crystal & space group & case & method & remark & result \\
\hline
VMoPt$_4$Si$_6$ & Pm & v$_{Pt}^{×}$ defect (site 1 of 4), 24-atom cell, chemical potentials of the pure elements & r2SCAN meta-GGA & - & formation energy 2.73 eV \\
ReO3-type tungsten trioxide & - & Re$_{W}$ defect, with 11.1% rhenium & r2SCAN meta-GGA & doubtful & total spin magnetic moment of the cell 0.332 μB; largest local magnetic moment (spin contribution) 0.052 μB \\
zirconium disulfide (ZrS$_2$) & P2$_1$/m & - & GGA-PBEsol & - & mean atomic volume 19.6 Å³/atom \\
Zr$_2$TiSi$_2$ & P4/mbm & vanadium-for-Ti substitution, 1 of 6 replaced & HSE06 hybrid DFT & - & energy of substitution 0.40 eV \\